hexagonal Re [P6₃/mmc, hexagonal], free-standing (101̄0) nanofilm (thickness 3.11 nm), 26 atomic layers, both faces Re-terminated and cut 0.80 Å above the next layer / PBEsol on rescaled r2SCAN geometries / density of states at the Fermi level: 0.800 states/(eV atom)
V_N near the interfaces of Si₃N₄ on polar-terminated Al₀.₂₅Ga₀.₇₅N, 3.9 Å into the Al0.25Ga0.75N from interface 1, the metal face, (0001), of Al0.25Ga0.75N against Si3N4, at a site bonded to 4 Ga, Fermi level at the VBM of Al0.25Ga0.75N, against N2 molecules / r²SCAN (remark: one site in one model; not checked against measurements) / formation energy of the defect with charge q = +3: 1.42 eV / formation energy of the defect with charge q = +2: 1.51 eV / formation energy of the defect with charge q = +1: 1.57 eV / formation energy of the defect with charge q = 0: 3.92 eV / formation energy of the defect with charge q = -1: 6.61 eV
formation of [TeO(C₂H₃O₂)₂(OH)₃]⁻ and H₂O from [TeO(C₂H₃O₂)(OH)₄]⁻ and C₂H₄O₂ in aqueous media, ligand, in any protonation state: acetate / DLPNO-CCSD(T)/CBS//B3LYP-D4 plus ωB97M-V/SMD solvation with no outer waters (remark: not checked against measurements, and ωB97M-V/SMD's mean absolute error on binding constants is 9.3 log units) / common logarithm of the reaction equilibrium constant at 25 °C: -3.3
In-Ga-O in the amorphous phase (In:Ga at. ratio 2:1), O atom (bonded to 3 In; 2.91 Å from the defect) at two interstitial H from a split H2 (charge 0; as one H on metal and a hydroxyl; the metals nearest to either H are In at 1.7 Å, Ga at 2.5 Å, In at 2.7 Å, In at 2.8 Å and In at 3.0 Å) / r²SCAN (remark: not checked against measurements; a learned potential made the glass; with the core hole its sign may differ) / O 1s binding energy shift in the initial-state approximation, relative to the O mean in the pristine film: -0.62 eV / O 1s binding energy shift without final-state effects, relative to the same atom in the absence of the defect: -0.31 eV
In-Zn-O in the amorphous phase (In:Zn at. ratio 1:5), O atom (bonded to 1 In and 2 Zn; to 1 In and 3 Zn without the defect; 3.09 Å from the defect) at an O vacancy (charge 0; the missing O was bonded to 1 In and 3 Zn; nearest metals Zn at 1.7 Å, Zn at 1.7 Å, Zn at 1.7 Å, In at 2.5 Å and In at 3.4 Å) / r²SCAN (remark: such values missed their lab check; a learned potential made the glass; the sign means little, as η is near 1) / NQCC C_Q for ¹⁷O: 3.92 MHz / quadrupolar asymmetry parameter ηQ: 0.96
transition state for N penetration into the Al-terminated NiAl(100) surface, the most weakly bound atom of an adsorbed layer of 10.6 N atoms/nm² (7 per cell), with the others left on the surface, between its most stable site on the surface and that up to 2.15 Å deep / rev-vdW-DF2 / N height above the topmost atoms of the clean surface: -0.01 Å / distance from the N atom to its nearest N neighbor: 1.51 Å / distance between N and the closest Al atom: 1.82 Å / distance between N and the closest Ni atom: 1.84 Å / distance d_N–N to the nearest neighbouring N of the overlayer: 1.51 Å / partial charge on N from Bader analysis: -1.22 e
SiO₂ on Si₀.₅Ge₀.₅(001) with the in-plane lattice parameter of the Si₀.₅Ge₀.₅ fixed to that of Si, Si dangling bond (backed by two Si and one Ge, a centre of the Pb family) near the interface, 0.9 Å into the Si0.5Ge0.5 from interface 1, total charge -1, reaction: Si-H + H in a bond of the channel → bare Si + H2 / r2SCAN + harmonic transition-state theory (remark: one path at one site in one model; the bonds that change differ from those named; the products have a lower arrangement; only H's modes are counted; no tunnelling; the same calculation in HSE06 missed its lab check) / kr,H/kr,D at 125 °C: 3.2 / kr,H/kr,D at 400 °C: 2.5
hexagonal La₂O₃ [P3̄m1, trigonal], defect pair of zirconium at the lanthanum position and fluorine at the oxygen position, in its lowest form at each charge / r²SCAN (remark: not checked against measurements) / P_min (q = 0), lowest principal value of the elastic dipole tensor Pij (P > 0 for expansion): -3.7 eV / intermediate eigenvalue of the elastic dipole tensor in charge state 0 (positive for lattice expansion): -0.1 eV / largest principal value of the elastic dipole tensor in charge state 0 (positive for lattice expansion): 2.2 eV
N₂H₄* → 2 NH₂* on F-precovered Mo(321) (10.8 F/nm²), 1.11 nm² cell / harmonic transition-state theory on r2SCAN+rVV10//rev-vdW-DF2 (remark: the same calculation in rev-vdW-DF2 missed its lab check on clean surfaces' barriers; the layer rearranges into a higher form than its reference, and a lower one may exist) / base-10 logarithm of the forward reaction rate constant in s⁻¹ at 200 °C: 4.5 / base-10 logarithm of the forward reaction rate constant in s⁻¹ at 300 °C: 6.1 / base-10 logarithm of the forward reaction rate constant in s⁻¹ at 400 °C: 7.2
amorphous HfO2 with 6.7 OH per nm², surface Hf atom (bonded to 6 O, and to O of the adsorbate; 3.3 Å below the adsorbate-free surface's top heavy atom) beside intact adsorbed tBuOH, coverage 0.84 per nm² / r2SCAN on r2SCAN+rVV10 geometries (remark: one small patch, and a learned potential made the glass) / Hf Bader charge (ground state): 2.64 e / atoms-in-molecules (AIM) charge on Hf with the core vacancy present and its charge counted: 2.79 e
Hf₀.₅Zr₀.₅O₂:Er (Pca2₁, 6.25% cation-site substitution, 1.56% of O sites vacant for charge balance), (001) film at 0% biaxial strain, one quasi-random Hf15Zr15Er2O63 cell, uniform polarization reversal through the tetragonal structure / HSE06 on r2SCAN+rVV10 geometries (remark: 4f levels left out) / calculated band gap (at the transition state): 5.37 eV
reaction SiH2I2* → SiHI2* + H* on Si-terminated MnP-type RhSi(011) (axes b < a < c) precovered with 4.4 PF3 per nm², 1.58 nm² cell / optB88-vdW//rev-vdW-DF2 (remark: the same calculation in rev-vdW-DF2 missed its lab check on clean surfaces' barriers) / forward activation barrier from the adsorbed reactant: 0.90 eV / reverse activation barrier from the separately adsorbed products: 0.99 eV / transition-state energy referenced to the vapour-phase reactant: 0.37 eV
native O atom near the a-Al₂O₃/SnO(001) interface, 2.7 Å into the amorphous Al2O3 from interface 1, total charge +1, reaction: O-H → H on another O, sought towards the channel's middle / r2SCAN+rVV10 + harmonic transition-state theory (remark: one path at one site in one model; only H's modes are counted; no tunnelling; not checked against measurements) / forward kinetic isotope effect, kH/kD, at 125 °C: 3.6 / forward kinetic isotope effect, kH/kD, at 400 °C: 2.3 / kr,H/kr,D at 125 °C: 3.0 / kr,H/kr,D at 400 °C: 2.1
subsurface interstitial S under the Si/Ti-terminated Ti5Si3(0001) surface, 2.1 S atoms/nm², most stable site 2.15 to 4.3 Å deep / rev-vdW-DF2 / S vib. freq. (fixed host, min. of 3 modes): 368 1/cm / middle of three vibrational eigenfrequencies with only the S atom free to move: 369 1/cm / largest of the three sulfur vibration frequencies in the rigid-lattice approximation: 372 1/cm
reaction Al(CH3CH(CH2)CH3)2(CH3)* → Al(CH3CH(CH2)CH3)2* + CH3* on Al-terminated D023-ZrAl3(110) / harmonic transition-state theory on rev-vdW-DF2 (remark: this method missed its lab check on barriers) / base-10 logarithm of the forward reaction rate constant in s⁻¹ at 200 °C: 12.6 / base-10 logarithm of the forward reaction rate constant in s⁻¹ at 300 °C: 12.6 / base-10 logarithm of the forward reaction rate constant in s⁻¹ at 400 °C: 12.7 / log10 of the reverse rate constant in s⁻¹ at 300 °C, per site at unit coverages: 10.3 / common logarithm of the reaction probability per molecule striking the surface from the gas at 300 °C: 0.0
lanthanum interstitial in amorphous CaMgSi₂O₆, Fermi level at mid-gap / r²SCAN (remark: not checked against measurements; a learned potential made the glass) / q of the most stable charge state: 3 e
β-Si₃N₄(0001) (6.0 NH₂/nm², 6.0 NH/nm²), N atom (in Cl3H5HfN3Ti; bonded to H, Ti and Hf) of the adsorbed product of the step Hf-N-H* + TiCl4 → Hf-N-TiCl3* + HCl (earlier: HfCl4 binds at N-H and loses Cl as HCl, then NH3 replaces the grafted group's Cl with NH2, releasing HCl (three times)), coverage 0.67 per nm² / r2SCAN on r2SCAN+rVV10 geometries (remark: the product may have lower forms) / N Bader charge (ground state): -1.39 e / atoms-in-molecules (AIM) charge on N with the core vacancy present and its charge counted: -1.26 e / adsorbate Bader electron gain in the core-hole state (overstates charge transfer): 0.20
amorphous Al₂O₃ with a surface OH density of 7.2 nm⁻², band of the O-H stretch of hydrogen-bonded OH bonded to three Al (one mode per cell) at the reacting site before the step O-H* + HfCl4 → O-HfCl3* + HCl, 1.1 nm² cell / GGA-PBEsol (remark: not checked against measurements; one small patch, and a learned potential made the glass; other bonds also changed, which the equation doesn't show; rough, from few k-points) / IR band intensity per simulation cell (sum over both field directions parallel to the surface): 4300 km/mol
Cu(111) without adsorbates, one impact of a neutral 5 eV O atom, incident along the normal, on a line that passes 0.71 Å from Cu at the top and 1.90 Å from Cu at the top, slab at 0 K / r²SCAN (remark: not checked against measurements; one trajectory, not a mean) / residual energy change of the relaxed slab with the O and everything it emitted, at rest, versus the pristine slab and the isolated projectile: -4.37 eV
heavily As-doped diamond (Fd-3m, doping concentration 5.5 × 10²¹ cm⁻³, 3.12% of C lattice sites), periodic array of neutral dopants, at the undoped r2SCAN lattice, no spin-orbit coupling / LAK on r2SCAN geometries (remark: the same calculation in HSE06 missed its lab check) / calculated Δ(EC − EV) of the pristine host with the same density n of jellium-compensated electrons: -0.030 eV / Drude effective mass of the pure host with as many conduction electrons on a homogeneous positive background: 0.461 m_e / unscreened plasma energy ħω_p of the undoped host at the same electron density in jellium: 4.07 eV
oxygen interstitial close to the amorphous La₂O₃/amorphous SiO₂ interface, 3.2 Å into the amorphous La2O3 from interface 1, bonded to 4 La + 1 O at charge +2, bonded to 4 La at charge -2 / HSE (remark: one site in one model; the defect moves or rebonds away from this site; its depth differs with its charge) / total spin magnetisation in charge state -2: 0.00 μB / O–La bond length, the shortest bond of the O atom, in charge state -2: 2.253 Å / atomic charge of O in the intrinsic atomic orbital basis, charge state -2: -0.71 e
the reaction Al(CH3)2Cl* → Al(CH3)2* + Cl* on Al/Sc-terminated Al3Sc(111) precovered with 16.4 Al per nm², 1.16 nm² cell / harmonic transition-state theory on optB88-vdW//rev-vdW-DF2 (remark: the same calculation in rev-vdW-DF2 missed its lab check on clean surfaces' barriers; the surface itself rearranges; may be too fast, as any rise to the separated fragments isn't counted) / common logarithm of the reaction probability per molecule striking the surface from the gas at 300 °C: 0.0
uncovered (111) face of iridium, band of the C-C stretch of CH bonded to two C and Pt (mixed with the bend of CH bonded to two C and Pt; the 3rd highest in wavenumber of 3 such; one mode per cell) at the reacting site after the step Pt(MeCp)Me3 → C9H15Pt* + H* (Pt(MeCp)Me3 dissociates at a C-H bond of the ring's methyl), 1.0 nm² cell / r2SCAN+rVV10 (remark: not checked against measurements; the product may have lower forms) / IR intensity per cell from the dynamic dipole normal to the surface: 0.0 km/mol
MgZnO2 (Pmc21) with Cl on 6.25% of the O sites (2.6×10²¹ cm⁻³), ordered alloy, periodic array of neutral dopants, site beside 2 Mg and 2 Zn, at the undoped r2SCAN lattice, site symmetry m, no spin-orbit coupling / r²SCAN (remark: the same calculation in HSE06 missed its lab check; another form is close in energy, and other methods may prefer it) / Fermi energy measured from the top of the valence band: 4.344 eV / shift of the absorption edge to higher energy: 1.712 eV / electron optical effective mass: 0.603 m_e / intraband plasma frequency: 2.46 eV